Computed values

Formula, Space group, System, experiment, Functional, Computed smallest direct gap [eV]
beta-gallium oxide, No. 12, "biaxial ε_∥ = -2.4%, (100) plane", "unstrained Ga2O3 (β, C2/m): smallest direct gap = 4.9 eV (ARPES)", B3PW91, 4.543